LDA gives tetragonal Cu₂Cs₃I [P4/mmm] a bulk elastic modulus of 17 GPa.
PET-OMat-S (machine-learned potential) gives hexagonal ordered Cs₂Rb₀.₅K₀.₅Sb [P6̄2m] a bulk elastic modulus of 9 GPa.
LDA predicts that NbNiAs [P-62m] has a bulk elastic modulus of 218 GPa.
HSE06 gives tetragonal AlCuAg₂ [P4/mmm] (same cell size and shape as Ni₂CuAl) a bulk elastic modulus of 431 GPa.